Simulation summary

Within PBEsol, a (11-20)-oriented surface of CTa in P6_3/mmc (film thickness 5.6 Å) (remark: doubtful: it includes the strain energy of another functional's geometry) is found to have a surface energy of 2.59 J/m^2. Experiment gives CTa (phase not stated) a mean surface energy of 1.29 J/m² (1373 K).